Within DFT (PBE), HfRuTe in No. 216 (spin polarisation off) is found to have a density of 10.82 g/cm3, a crystal binding energy relative to isolated atoms of 5.79 eV per atom and a density of states at the Fermi level of 0.01 per eV per atom. Within r2SCAN+U, SrThTi2O6 in No. 26 is found to have a density of 6.76 g/cm3 and an E_compound − E_competing phases of 28 meV/atom. Within r2SCAN meta-GGA, Co5S8 in No. 216 is found to have a density of 4.46 g/cm3, an E_compound − E_competing phases of 52 meV/atom, a crystal binding energy relative to isolated atoms of 4.09 eV per atom and a density of states at the Fermi level of 0.38 per eV per atom. EuAg2SnSe4 in No. 23 was studied in r2SCAN+rVV10, where its density equals 6.42 g/cm3, its E_compound − E_competing phases equals 34 meV/atom and its crystal binding energy relative to isolated atoms equals 3.65 eV per atom. Zr2Os2Si in No. 15 was studied in DFT (PBE), where its density equals 10.78 g/cm3, its E_compound − E_competing phases equals 247 meV/atom, its crystal binding energy relative to isolated atoms equals 7.24 eV per atom and its density of states at the Fermi level equals 0.64 per eV per atom. Within r2SCAN+rVV10, Fe2(OH)3Cl in Pm is found to have a density of 3.39 g/cm3, an E_compound − E_competing phases of 69 meV/atom and a crystal binding energy relative to isolated atoms of 4.13 eV per atom. V7Al3 in No. 8 was studied in r2SCAN meta-GGA, where its density equals 5.07 g/cm3, its crystal binding energy relative to isolated atoms equals 4.60 eV per atom and its density of states at the Fermi level equals 0.535 per eV per atom. Within DFT (PBE), DyPdSb in No. 216 is found to have a density of 9.04 g/cm3 and an E_compound − E_competing phases of -153 meV/atom. CuGa5Te8 in No. 111 was studied in r2SCAN+rVV10, where its density equals 5.72 g/cm3, its E_compound − E_competing phases equals 7 meV/atom and its crystal binding energy relative to isolated atoms equals 3.17 eV per atom. Within DFT (PBE), Ca2ScTe3 in No. 193 is found to have a density of 4.64 g/cm3, an E_compound − E_competing phases of 71 meV/atom, a crystal binding energy relative to isolated atoms of 3.95 eV per atom and a density of states at the Fermi level of 0.41 per eV per atom. Mn3Ti5O12 in P1 was studied in r2SCAN+U, where its density equals 4.58 g/cm3 and its E_compound − E_competing phases equals 31 meV/atom. PbZnF6 in No. 148 was studied in r2SCAN+U, where its density equals 5.81 g/cm3 and its E_compound − E_competing phases equals -44 meV/atom. Within r2SCAN+U, CuMnF4 in No. 13 is found to have a density of 4.48 g/cm3 and an E_compound − E_competing phases of -1 meV/atom. Within r2SCAN meta-GGA, NiCN2 in R-3m is found to have a density of 4.17 g/cm3 and a crystal binding energy relative to isolated atoms of 5.42 eV per atom. CsNaSnSe2 in No. 62 was studied in r2SCAN+rVV10, where its density equals 4.29 g/cm3 and its crystal binding energy relative to isolated atoms equals 3.21 eV per atom. Within r2SCAN meta-GGA, CoGaS2Cl in No. 21 is found to have a density of 3.52 g/cm3, an E_compound − E_competing phases of 31 meV/atom and a crystal binding energy relative to isolated atoms of 3.77 eV per atom.